Computed values

Task: estimate the HSE06 result for MgCd5Se2Te4 [P3m1, trigonal].
Answer: calculated Eg (direct) 1.287 eV

Task: estimate the mBEEF result for TiNb2MoN4 [Pmm2].
Answer: formation energy from the elements -1.11 eV/atom

Q: What does PBEsol give for Mg4STeSe2 [Amm2]?
A: The directional harmonic mean hole mass ⟨1/mh*⟩⁻¹ is 0.463 m₀, the Voigt–Reuss–Hill shear modulus is 14.74 GPa, the VRH-averaged elastic modulus E is 39.95 GPa, the highest phonon frequency at q = 0 for the cell used in the calculation is 316.7 cm-1, the excess enthalpy over a mechanical mixture of Amm2 Mg4STe3 and Amm2 Mg4SSe3 is 15.54 meV per atom and the Voigt-Reuss-Hill Poisson ratio ν_VRH is 0.355.

Q: What does BEEF-vdW give for HfReSe2Te2 [P-6m2, hexagonal]?
A: The bulk modulus K is 24 GPa.

Q: What does r²SCAN give for CdHgZn2S4 [Cm, monoclinic] (+0.75% [010] uniaxial strain)?
A: The elastic strain energy is 0.253 meV per atom and the uniaxial stress σ (positive in tension) is 0.481 GPa.

Task: estimate the r²SCAN-L result for TiHf2Ga [P4/mmm, tetragonal] (constrained to the TiNb2Ga lattice).
Answer: N(E) within ~0.2 eV of EF 1.062 states/eV per atom

Q: What does r²SCAN+SOC give for In3GaAs3Sb [R3m, rhombohedral]?
A: The mean atomic volume is 28.6 Å3/atom.

Q: What does HSE06 give for CaCsSCl [R3m, rhombohedral]?
A: The calculated E_gap is 4.17 eV.

Q: What does PET-MAD-S 1.6+D3(BJ) (machine-learned potential) give for Cs2SnCl5I [I4mm, tetragonal]?
A: The lowest ω_opt(Γ) (< 0 if imaginary) is 35.52 cm-1.

Q: What does rVV10 give for Sr3Bi2Se4Te2 [R-3m, rhombohedral]?
A: The formation energy from the elements is -1.27 eV/atom.

Q: What does LDA give for SnMo4S3Se7 [P3m1]?
A: The mean atomic volume is 19.6 Å3/atom.

Task: estimate the r²SCAN result for Eu2Bi3 [Immm].
Answer: N(E) within ~0.2 eV of EF 1.463 states/eV per atom, spin polarization near EF 76.60 %, Voigt–Reuss–Hill shear modulus 21.63 GPa, VRH-averaged elastic modulus E 55.13 GPa, maximum spin magnetic moment on a single atom 6.889 μB and Voigt-Reuss-Hill Poisson ratio ν_VRH 0.274

Task: estimate the r²SCAN result for HgInAt4 [I-4, tetragonal].
Answer: calculated density 6.690 g/cm³, ⟨dNN⟩ 2.952 Å, lattice parameter a 6.569 Å, length of lattice vector c 13.29 Å and mean bond length between the Hg site and its 4 nearest neighbours 2.926 Å

Q: What does DD-RSH-CAM give for ScAlN2 [P-4m2] (+1% biaxial strain in the (110) plane)?
A: The calculated E_gap is 3.90 eV.

Task: estimate the SevenNet-l3i5 (machine-learned potential) result for BaMoPO6 [P312, trigonal] (remark: not the ground state).
Answer: mean atomic volume 14.2 Å3/atom

Task: estimate the PBEsol result for KBe4As3 [P4/mmm, tetragonal].
Answer: lowest ω_opt(Γ) (< 0 if imaginary) 74.28 cm-1

Q: What does r²SCAN give for MgZrRh [P4/nmm, tetragonal]?
A: The ρ(300 K) is 24.5 micro-ohm cm.

Task: estimate the HSEsol result for InP (+1.8% shear, axes [001] and [110]).
Answer: calculated Eg (direct) 1.390 eV, elastic strain energy 1.230 meV per atom and shear stress τ 0.873 GPa
As measured, unstrained InP (sphalerite, F-43m) has a band gap of 1.3 eV.

Q: What does SCAN give for YTi2Rh3 [P4/mmm] (on the lattice of YHf2Rh3) (remark: doubtful)?
A: The N(E) within ~0.2 eV of EF is 0.657 states/eV per atom.

Task: estimate the r²SCAN+D3(BJ) result for LaAsO4 [I4_1/amd, tetragonal].
Answer: mean atomic volume 14.9 Å3/atom

Task: estimate the r²SCAN result for BaSr2S3 [Immm].
Answer: formation energy from the elements -2.46 eV/atom

Q: What does r²SCAN give for HfRuCuSi2 [I-4m2, tetragonal]?
A: The calculated density is 9.139 g/cm³, the ⟨dNN⟩ is 2.440 Å, the lattice parameter a is 3.745 Å, the length of lattice vector c is 10.35 Å and the mean bond length between the Ru site and its 8 nearest neighbours is 2.505 Å.

Task: estimate the PBEsol result for Zr3Ir6Fe2Co [C2/m, monoclinic].
Answer: mean atomic volume 14.6 Å3/atom

Q: What does PET-MAD-S 1.6 (machine-learned potential) give for L11 PtPd [R-3m]?
A: The mean atomic volume is 15.1 Å3/atom.